We ran r2SCAN+rVV10 on glassy Ta2O5–TiO2 (60 mol% Ta2O5, 40 mol% TiO2) (remark: a learned potential made the glass) and found that its electronic dielectric constant is 4.70 and its static dielectric constant is 23.6.
We ran r2SCAN+rVV10 on amorphous Zn55Si30Ga15 oxide (remark: a learned potential made the glass) and found that its electronic dielectric constant is 3.16 and its static dielectric constant is 9.44.